DFT results

Calculations on a P_W center in W in Im3̄m with PBEsol (remark: not checked against measurements) yield a defect formation energy relative to the lowest-energy P site of 0.00 eV.
Calculations on P on Mo's site in Mo in Im-3m with RPBE (remark: not checked against measurements) yield a defect formation energy relative to the lowest-energy P site of 0.00 eV.